{"compound": "adsorbed SiH₂I₂ on the Si-terminated (111) surface of C54-phase TiSi₂ at a N(CH₃)₂ precoverage of 3.7 nm⁻²", "system": "supercell area of 1.36 nm²", "method": "rev-vdW-DF2", "remark": "it may split as it lands", "I–Si bond length in the adsorbate [Å]": 2.46, "Si–H bond length in the adsorbate [Å]": 1.49}
{"compound": "SiH₂I₂ on the Si-terminated (101̄2) surface of NbSi₂ precovered with 16.3 F/nm²", "system": "supercell area of 1.53 nm²", "method": "rev-vdW-DF2", "remark": "the surface itself rearranges; it may split as it lands; the layer has a lower arrangement that the search missed; may include a further rebuilding of the surface", "I–Si bond length in the adsorbate [Å]": 2.46, "longest Si-H bond length in the adsorbate [Å]": 1.49}